* ZnGa2GeN4 (I-4, No. 82), temperature: 300: r2SCAN meta-GGA lattice thermal conductivity in its best direction at 300 K by the Boltzmann equation in r2SCAN 87.93 W/(m K), mean lattice thermal conductivity with one isotope of each element at 300 K by the Boltzmann equation in r2SCAN 97.92 W/(m K), share of the heat-carrying phonons' scattering that is by four-phonon collisions at 300 K by the Boltzmann equation in r2SCAN 3.3 %, free path beyond which half of the heat is carried at 300 K by the Boltzmann equation in r2SCAN 372.1 nm, lattice thermal conductivity along a at 300 K by the Boltzmann equation in r2SCAN 87.93 W/(m K), lattice thermal conductivity along b at 300 K by the Boltzmann equation in r2SCAN 87.93 W/(m K)
* Mg2NiIrO6 (P2_1/c, No. 14): r2SCAN+DMFT at 600 K (remark: with mostly assumed scattering) paramagnet's electronic thermal conductivity at 600 K by DMFT 6.6 W/(m K)
* ZrSi2-type hafnium disilicide: r2SCAN meta-GGA spin polarisation of the current, negative for the minority spin 0.00 %, lowest plasma frequency of any direction 2.66 eV, highest plasma frequency of any direction 4.67 eV, resistivity times mean free path 22.7 10⁻¹⁶ Ω m², resistivity times mean free path, along the best axis 16.6 10⁻¹⁶ Ω m², resistivity times mean free path, along the worst axis 40.5 10⁻¹⁶ Ω m²
* V6CoGa (Pm-3, No. 200): r2SCAN meta-GGA shear modulus 96 GPa, Young's modulus 250 GPa
* LaSbO (P2_1/m, No. 11): r2SCAN meta-GGA density 6.42 g/cm³, energy above competing phases 6 meV/atom, cohesive energy 5.58 eV/atom, states at Fermi level 0.02 per eV per atom
* Li2AuSn2 (I4_1/amd, No. 141): r2SCAN meta-GGA density 6.96 g/cm³, energy above competing phases 182 meV/atom, cohesive energy 2.91 eV/atom, states at Fermi level 0.35 per eV per atom
* Pt2VO6 (P4_2/mnm, No. 136): r2SCAN+U bulk modulus 265 GPa
* MgBeO2 (P3m1): r2SCAN+U formation energy -2.83 eV per atom
* ScMoC2 (P63/mmc): r2SCAN meta-GGA bulk modulus 255 GPa
* ordered Mg0.25Hg0.75S (I-42m, No. 121), temperature: 900, bands: hse06, carriers: electrons, doping: 19: strained cells' stresses (r2SCAN+rVV10) longitudinal modulus, as AMSET was given it 81 GPa
* Si2Te3 (P1), temperature: 600, bands: hse06, carriers: electrons, doping: 19: perturbation theory (r2SCAN) electronic permittivity, as AMSET was given it 7.1
* alpha-aluminium arsenate: an optimally tuned hybrid with spin-orbit coupling calculated band gap 8.33 eV